DFT results

GGA-PBEsol predicts that Cs2KTiF6 (Fm-3m) (-1.5% biaxial strain in the (111) plane) has a magnetic moment per atom of 0.1 μB per atom.
mTASK gives In2TeSe (P63mc) a calculated min. direct gap of 1.468 eV.
GGA-PBEsol predicts that Ga4AlAs5 (I-4) ((001) biaxial strain, ε = +1.5%) has an orientationally averaged effective hole mass (harmonic average) of 0.080 m_e, an E(ε) − E(0) of 3.333 meV atom⁻¹ and a mean in-plane stress σ∥ (positive = tensile) of 1.573 GPa.
PET-MAD-S 1.6 (machine-learned potential) predicts that Al3VO7 (R3m) has a G_VRH of 69.41 GPa, an isotropic Young's modulus in the Voigt–Reuss–Hill (VRH) scheme of 182.2 GPa, a C11 of 247.9 GPa, a C12 of 114.7 GPa, a C13 of 116.9 GPa and a C33 of 262.1 GPa.